Computed values

transition-state theory on r2SCAN+rVV10 gives the reaction O-WF5* + Si2H6 → O-WHF4* + SiH2(SiH3)F (ligand swap with a co-reactant; following O-H* + WF6 → O-WF5* + HF; the grafted W is bonded to one O of the surface) on α-cristobalite SiO$_2$(101) with single silanols (one OH per surface Si) at 4.9 per nm² (1.63 nm² surface cell) (remark: not checked against measurements) a log10(rate/s⁻¹) per free site from the gas at 1 Torr, 100 °C of -9.2, a log10(rate/s⁻¹) per free site from the gas at 1 Torr, 200 °C of -7.1, a log10(rate/s⁻¹) per free site from the gas at 1 Torr, 300 °C of -5.7, a log10(rate/s⁻¹) per free site from the gas at 1 Torr, 400 °C of -4.7, a log₁₀ of the first-order rate constant for reaction from the adsorbed state, in s⁻¹, at 100 °C of -3.0 and a log₁₀ of the first-order rate constant for reaction from the adsorbed state, in s⁻¹, at 200 °C of 0.0.

transition-state theory on ωB97M-V//r2SCAN+rVV10 predicts that the reaction Si-H* + HfCl4 → Si-HfCl3* + HCl (ligand exchange on a hydrogen-ended surface) on silicon (100)-(2×1) surface, dimer dangling bonds each saturated by one H (1.18 nm² surface cell) (remark: not checked against measurements; the products lie above the transition state) has a log10(rate/s⁻¹) per free site from the gas at 1 Torr, 100 °C of -15.8, a log10(rate/s⁻¹) per free site from the gas at 1 Torr, 200 °C of -12.1, a log10(rate/s⁻¹) per free site from the gas at 1 Torr, 300 °C of -9.6, a log10(rate/s⁻¹) per free site from the gas at 1 Torr, 400 °C of -7.9, a log₁₀ of the first-order rate constant for reaction from the adsorbed state, in s⁻¹, at 100 °C of -11.4 and a log₁₀ of the first-order rate constant for reaction from the adsorbed state, in s⁻¹, at 200 °C of -6.2.

transition-state theory on rev-vdW-DF2//r2SCAN+rVV10 gives the reaction SiH3CH3(g) → SiH2CH3* + H* (dissociative adsorption; SiH2CH3 goes to the C atom and H to the Si atom) at an atom of a step's edge and a top atom bonded to it (bare Si and bare C) on otherwise H-covered 4H-SiC(000-1) with bilayer steps (2.62 nm² cell) (remark: r2SCAN+rVV10 missed its lab check on barriers) a log10(rate/s⁻¹) per free site from the gas at 1 Torr, 1100 °C of 1.8, a log10(rate/s⁻¹) per free site from the gas at 1 Torr, 1350 °C of 1.9, a log10(rate/s⁻¹) per free site from the gas at 1 Torr, 1600 °C of 1.9 and a log₁₀ of the first-order rate constant for reaction from the adsorbed state, in s⁻¹, at 1100 °C of 10.6.

transition-state theory on RPBE//r2SCAN+rVV10 predicts that the reaction SiH3Cl(g) → SiH3* + Cl* (dissociative adsorption) at the two atoms of one dimer (bare Ge and bare Ge) on otherwise H-covered Ge(001)-2×1 (2.56 nm² cell) (remark: r2SCAN+rVV10 missed its lab check on barriers) has a log10(rate/s⁻¹) per free site from the gas at 1 Torr, 300 °C of -3.6, a log10(rate/s⁻¹) per free site from the gas at 1 Torr, 400 °C of -2.8 and a log10(rate/s⁻¹) per free site from the gas at 1 Torr, 500 °C of -2.1.

transition-state theory on r2SCAN+rVV10 predicts that the reaction Ge2H6(g) → Ge2H5* + H* (dissociative adsorption) at the two atoms of one dimer (bare Ge and bare Ge) on Si(001)-(2×1) with all other surface sites capped by H (2.36 nm² surface cell) (remark: this method missed its lab check on barriers) has a log10(rate/s⁻¹) per free site from the gas at 1 Torr, 400 °C of 1.2, a log10(rate/s⁻¹) per free site from the gas at 1 Torr, 600 °C of 1.3, a log10(rate/s⁻¹) per free site from the gas at 1 Torr, 800 °C of 1.5, a log10(rate/s⁻¹) per free site from the gas at 1 Torr, 1000 °C of 1.6, a log₁₀ of the first-order rate constant for reaction from the adsorbed state, in s⁻¹, at 400 °C of 8.7 and a log₁₀ of the first-order rate constant for reaction from the adsorbed state, in s⁻¹, at 600 °C of 9.5.